1. BaCa2Mg [C2/m], La substituting for Ba, 1 in 8: MACE-MPA-0 (machine-learned potential) substitution energy 0.1 eV
2. VTi₃Si₈ [C2, No. 5], Bi-on-Si substitution (Bi_Si) (site 5 of 6), 1 in 24: HSE substitution energy 3.4 eV
3. 4H-Ge [P63/mmc], Br substituting for Ge (site 2 of 2), 1 in 32: r²SCAN (remark: doubtful: the cell, or its vacuum, may be too small for this result) substitution energy 1.5 eV
4. GaCoRhFe [F4̄3m, No. 216], Zn-on-Ga substitution (ZnGa), 1 in 8: GGA-PBEsol substitution energy 0.5 eV
5. ordered In₀.₃₇₅Ga₀.₆₂₅P₀.₂₅Sb₀.₇₅ [Pmm2, No. 25], As-on-P substitution (AsP) (next to 2 Ga and 2 In), 1 in 4: PET-OMAD-S (machine-learned potential) substitution energy -0.1 eV
6. GaNi₂La₂ [C2/c, No. 15], Zn-on-Ga substitution (ZnGa), 1 in 6: GGA-PBEsol substitution energy 0.7 eV
7. Al₁₆Ir₇Ti₆ [Fm3̄m, No. 225], Pd-on-Ir substitution (PdIr) (site 1 of 2), 1 in 7: optB86b-vdW (remark: doubtful: it includes the strain energy of another functional's geometry) substitution energy 0.2 eV
8. Ag2CO3 [P-6], Si substituting for C (site 1 of 3), 1 in 6: SevenNet-l3i5 (machine-learned potential) substitution energy -1.9 eV
9. Ag₃PdBa₄ [Pmm2, No. 25], Pt-on-Pd substitution (PtPd), 1 in 4: TM (remark: doubtful: it includes the strain energy of another functional's geometry) substitution energy -0.4 eV
10. MgZn2-type Cd₂Ca, Na-on-Ca substitution (NaCa), 1 in 12: GGA-PBEsol substitution energy 0.7 eV
11. D022 vanadium trialuminide, Ge-on-vanadium substitution (Ge_V), 1 in 9: HSE substitution energy 4.1 eV
12. ordered Ga₃.₅Al₀.₅N₃P [Cm, No. 8], S-on-P substitution (SP) (next to 1 Al and 3 Ga), 1 in 4: SCAN+rVV10 (remark: doubtful: it includes the strain energy of another functional's geometry) substitution energy -0.1 eV
13. Sc₄Ge₃ [I4̄3d, No. 220], Si-on-Ge substitution (SiGe), 1 in 12: r²SCAN substitution energy 0.4 eV
14. ordered In₀.₂Al₀.₈P₀.₂As₀.₈ [Imm2, No. 44], Mg-on-Al substitution (MgAl) (site 2 of 4), 1 in 20: HSE (remark: doubtful: it includes the strain energy of another functional's geometry) substitution energy 1.2 eV
15. germanium phosphide, Si-on-P substitution (SiP) in a sheet, 1 in 18: r²SCAN substitution energy 1.4 eV
16. ZnCd₅S₂Se₄ [Cm, No. 8], Sb-on-Se substitution (SbSe) (site 3 of 4), 1 in 12: HSE substitution energy 2.8 eV
17. Ta₂Ti₃C₄ [C2/m, No. 12], Mo-on-Ta substitution (MoTa), 1 in 6: r²SCAN-L (remark: doubtful: it includes the strain energy of another functional's geometry) substitution energy 0.8 eV
18. Bi₃Pd₄SrBa₂ [C222, No. 21], Pb-on-Bi substitution (PbBi) (5-fold site), 1 in 9: r²SCAN+rVV10 substitution energy 0.3 eV
19. AlHf₂Ge₄ [P4̄m2, No. 115], W-on-Hf substitution (WHf), 1 in 8: HSE (remark: doubtful: it includes the strain energy of another functional's geometry) substitution energy 2.2 eV
20. Au₄Y [C2/m, No. 12], Cd-on-Au substitution (CdAu), 1 in 24: optB88-vdW (remark: doubtful: it includes the strain energy of another functional's geometry) substitution energy 0.2 eV
21. NbSrNO₂ [P4mm, No. 99], Y-on-Sr substitution (YSr), 1 in 8: GGA-PBEsol substitution energy -0.4 eV
22. Pb6S2Se3Te [Pm], Ag substituting for Pb (site 5 of 6), 1 in 12: GGA-PBEsol substitution energy 1.5 eV
23. In8P4As3Sb [P3m1], S substituting for As (site 3 of 3), 1 in 9: r²SCAN substitution energy 0.2 eV
24. Ga₂AgPtSr [Cmme, No. 67], Li-on-Ag substitution (LiAg), 1 in 6: r²SCAN substitution energy 0.0 eV